* Pb-doped 4H-SiC (P6₃mc, 1.3×10²¹ cm⁻³, 2.78% of Si sites substituted), ordered array of neutral impurities on hexagonal (h) sites, 4 nearest-neighbor C, pure host's r2SCAN lattice, local symmetry 3m, spin-orbit coupling neglected: DFT-r2SCAN (remark: the same calculation in HSE06 missed its lab check; another form is close in energy, and other methods may prefer it) theoretical change in the gap between the host-like VBM and CBM on doping -0.041 eV
* gaseous acnac, name: the neutral radical of the 4-methylamino-3-penten-2-onato ligand: G0W0@ωB97X-D3(BJ)//ωB97X-D3(BJ) (remark: not checked against measurements) electron binding energy of occupied level 13, numbered downward from the highest with degenerate levels taken together 14.7 eV, electron binding energy of occupied level 14, numbered downward from the highest with degenerate levels taken together 15.0 eV, electron binding energy of occupied level 15, numbered downward from the highest with degenerate levels taken together 15.3 eV, electron binding energy of occupied level 16, numbered downward from the highest with degenerate levels taken together 15.7 eV, electron binding energy of occupied level 17, numbered downward from the highest with degenerate levels taken together 15.9 eV, electron binding energy of occupied level 18, numbered downward from the highest with degenerate levels taken together 16.6 eV
* Si(100)-(2×1) with Cl-saturated dimers (1 Cl on each dimer Si), one impact of a neutral 50 eV Kr atom, impinging normally, impact parameters 1.91 Å (Si, 1.2 Å below the top) and 0.14 Å (Si, 2.5 Å below the top), slab 0 K, depth below the host's uppermost atom, negative if above: r2SCAN molecular dynamics (remark: one trajectory, not a mean) potential energy gained by the system at time 1.2 fs -0.04 eV, potential energy gained by the system at time 7.3 fs 0.06 eV, potential energy gained by the system at time 13.3 fs 0.54 eV, potential energy gained by the system at time 19.4 fs 1.55 eV, potential energy gained by the system at time 25.6 fs 2.35 eV, potential energy gained by the system at time 31.8 fs 1.97 eV
* SiH4(a) + Cl(a) → SiH3(a) + HCl(a) on Mo5Si3(110) (Si-terminated): rev-vdW-DF2 (remark: not checked against measurements) reaction energy E_rxn, non-interacting separate adsorbates 1.19 eV
* monoclinic HfO2(001)/amorphous SiO2 stack, Hf atom (bonded to 5 O at 1.92 to 2.18 Å; 2.2 Å from the defect's centre; 1.2 Å into the monoclinic HfO2 from the interface) at an O vacancy (charge +2; 0.7 Å into the monoclinic HfO2 from the interface) in a stack: HSE06 ΔSCF (remark: atoms' shifts narrowly missed their lab check; one small model of the interface; the frozen core made Hf's shifts 21% too large in test molecules) Hf 4f binding energy shift with respect to the average peak position within the monoclinic HfO2 without the defect 1.25 eV
* monoclinic hafnium(IV) oxide [P21/c], Be_Hf, charge -1, spin 1/2, about C1 symmetry, nucleus: Hf with 7 O at 2.02 to 2.34 Å, 2.11 Å from the atom with the most spin: DD-PBE0 on HSE06 geometries (remark: this charge is never the stable one) spin density integrated over the atom's Voronoi cell -0.014 electrons
* 2H-molybdenum(IV) telluride [P63/mmc], Ir_Mo, each chemical potential set to the energy per atom of the pure element: DFT-HSE06 (remark: a hybrid suits this metal reservoir poorly; not checked against measurements) defect formation enthalpy with the Fermi energy at midgap 1.29 eV, q minimizing the formation energy E_f(q) at EF = Eg/2 above the VBM 0.00 e, defect formation energy of the +1 charge state for EF at the valence band edge 0.94 eV, defect formation energy of the 0 charge state for EF at the valence band edge 1.29 eV, defect formation energy of the -1 charge state for EF at the valence band edge 2.11 eV
* V_O in a-In-Ga-Mg-O (In:Ga:Mg = 1:1:1), 4 sites averaged, 3 In and 1 Mg around the O site, EF at the conduction band minimum, chemical potential referenced to ½O2: DFT-HSE06 (remark: a learned potential made the glass; not checked against measurements; at some sites another trap is over 1 eV lower) E^f (q = 0) 3.62 eV
* transition state for conversion of Nb(CH3)3Cl2 and CH3OH into Nb(CH3O)(CH3)2Cl2 and CH4 by homogeneous vapor-phase protonolysis, S = 0 pathway: ωB97X-D3(BJ) imag. freq. (abs. value) 1311 cm-1, d(Nb–H) of the additional bond between the reactants 2.07 Å, MBO(Nb–H) for the additional bond between reactants 1 and 2 0.17, Hirshfeld charge of the first reactant fragment -0.04 e
* Cl-covered α-cristobalite SiO2(101) (Cl coverage = 4.9 nm⁻²), C atom (in CH3; bonded to 3 H, and to Si of the surface) of reacted AlMe3 (split into C2H6AlCl (with Cl from the slab, with no bond to the surface) and CH3 (on Si)), surface concentration Γ = 0.61 nm⁻²: r2SCAN ΔSCF on r2SCAN+rVV10 geometries (remark: not checked against measurements; other products may be lower) C 1s core-level shift (CLS) referenced to C coordinated by 3 H and Al in the free AlMe3 molecule 0.22 eV, C 1s core-level shift in the initial-state approximation, referenced to C bonded to 3 H and Al in gaseous Al(CH3)3 1.01 eV, final-state relaxation contribution to the C 1s BE shift with respect to the C atom bonded to 3 H and Al in the gas-phase trimethylaluminium molecule -0.79 eV
* Ge4S3Se [P-1], Mo_i, alloy with an ordered atomic arrangement: DFT-HSE06 (remark: a lower state may be missing; less sure for a partly filled d or f shell; this method missed its lab check) (0/2+) CTL above the VBM 0.87 eV, (0/2+) CTL below the CBM 0.77 eV, (2-/0) CTL above the VBM 1.23 eV, (2-/0) CTL below the CBM 0.41 eV
* gallium(III) antimonide-I, H_i, q = +1: DFT-PBEsol (remark: its small supercell probably lowers the symmetry) dNN(H–Sb) 1.78 Å, dNN(H–Ga) 1.80 Å, hydrogen–antimony separation for the 2nd through 4th closest neighboring antimony atoms 3.41 Å, hydrogen–gallium separation for the 2nd through 4th closest neighboring gallium atoms 3.47 Å
* Pca2₁ Hf0.5Zr0.5O2 with Al on 12.5% and Mo on 6.25% of the cation sites, zero stress, single Hf13Zr13Al4Mo2O64 SQS, homogeneous polarization switching via Pbcm, O ions crossing the cation planes: HSE06 on r2SCAN+rVV10 geometries (remark: not checked against measurements) ferroelectric switching barrier 197.9 meV per formula unit
* a free-standing (001) film of 2 cation layers cut from polar orthorhombic (Pca21) ZrO2, polar axis c, with 2 H2O taken up on each face per 27 Å² cell: PBEsol on r2SCAN+rVV10 geometries (remark: not checked against measurements; it may have no barrier to the lower form; sensitive to the arrangement of H; only metastable) E_vac(P+ face) − E_vac(P− face) -0.20 eV
* clean RuAl(110), ordered monolayer of the alkyne C6H10 (R-C≡CH → RCC* + ½ H2, R = butyl), areal density 3.99 nm⁻², 1-molecule supercell: rev-vdW-DF2 (remark: this kind of calculation missed its lab check; r2SCAN+rVV10's magnetism here may be an artefact; such tilts were far too large) chain tilt with respect to the substrate normal 42 deg
* gas-phase conversion of WO2ClF to WO2F2 via protonolysis by HF with release of HCl: PBE0-D3(BJ)//ωB97X-D3(BJ) (remark: the same calculation in ωB97M-V missed its lab check on activation energies) enthalpic barrier at 298 K from infinitely separated reactants along the singlet reaction path 27.2 kJ/mol
* O2(ads) → 2 O(ads) on Cp-covered Rh(211) (1.7 Cp nm⁻²), supercell area of 1.78 nm²: harmonic transition-state theory on optB88-vdW//rev-vdW-DF2 (remark: the same calculation in rev-vdW-DF2 missed its lab check on clean surfaces' barriers; it may split as it lands; the search may have missed a lower arrangement of the layer) log10(k1/s⁻¹), forward step, T = 200 °C 11.4, log10(k1/s⁻¹), forward step, T = 300 °C 11.7, log10(k1/s⁻¹), forward step, T = 400 °C 11.9
* amorphous InGaZnO4, In atom (with a share of the trapped electrons; neighbours O at 2.16, 2.24, 2.25 and 2.54 Å; nearest metal In at 2.90 Å; 1.76 Å from the defect) at an O vacancy holding one H (charge -1; as H on metal; the missing O was bonded to 2 In and 1 Zn; nearest metals In at 1.8 Å, In at 1.9 Å, Zn at 2.2 Å, Ga at 2.8 Å and Ga at 3.0 Å): DFT-r2SCAN (remark: not checked against measurements; a learned potential made the glass; the structure isn't a minimum in HSE06; it may ionize in a larger cell; metals trap two of the electrons, and in HSE06 such forms are almost never as stable as charge +1; without the cell's charged background, about 0.2 eV higher per unit of positive charge; with the core hole its sign may differ) initial-state contribution to the In 1s binding energy shift from the average over In atoms in the defect-free film 0.30 eV, change in the atom's initial-state In 1s binding energy on introducing the defect 0.33 eV
* alpha-gallium mononitride, B_Ga–Mn_Ga pair, charge -1, spin 5/2, about C1 symmetry, nucleus: N with 3 Ga at 1.91 Å and 1 Mn at 2.08 Å, 2.08 Å from the atom with the most spin: DD-PBE0 on HSE06 geometries ¹⁴N Fermi contact hyperfine constant 1.62 MHz, ¹⁴N anisotropic hyperfine constant b (A∥ = a + 2b) 0.36 MHz, CQ(¹⁴N) -1.54 MHz, spin density integrated over the atom's Voronoi cell 0.071 electrons
* antiferrodistortive strontium titanium trioxide, Al_Ti–Nb_Ti pair, q = 0: DFT-r2SCAN (remark: such values missed their lab check, which had only other elements) Sr 3d binding-energy shift from the defect-free crystal in the initial-state approximation (average of 3 atoms 4.7 Å from the defect center) -0.01 eV
* the aqueous conversion of [Mo(C2O4)(OH)2(H2O)2] (distorted octahedral, triplet, ligand bound by 2 carboxyl O) to [MoO(C2O4)(H2O)2] (square pyramidal, singlet, ligand bound by 2 carboxyl O), balanced by liquid water; ligand, in any protonation state: oxalate: LC-ωPBE-D3(BJ)/SMD//B3LYP-D4 with no outer waters (remark: not checked against measurements) standard free energy change ΔG° at 25 °C 16.4 kJ/mol
* amorphous phase of In-Ga-Zn-O with 5:1:6 cation stoichiometry, O atom (bonded to 4 Zn at 1.95 to 2.07 Å), defect-free, melt-quenched sample 5: DFT-r2SCAN (remark: such values missed their lab check; a learned potential made the glass) ¹⁷O quadrupolar coupling constant C_Q 2.05 MHz, η (EFG) 0.56
* substitutional Rh at a top-layer Si site of the Si/Ti-terminated TiSi(210) surface, a > c > b: rev-vdW-DF2 Rh z-coordinate relative to the top atoms of the clean slab (positive towards vacuum) 0.14 Å, off-site relaxation distance of rhodium 0.14 Å, shortest Rh–Si distance 2.47 Å, shortest Rh–Ti distance 2.49 Å, Bader net atomic charge Q(Rh) -1.26 e, maximum relaxation distance of any host atom 0.10 Å
* gas-phase dissociation SbCl2(OiPr) → SbCl(OiPr) + Cl: B2GP-PLYP-D3(BJ)//ωB97X-D3(BJ) (remark: not checked against measurements) BDE(0 K) 3.53 eV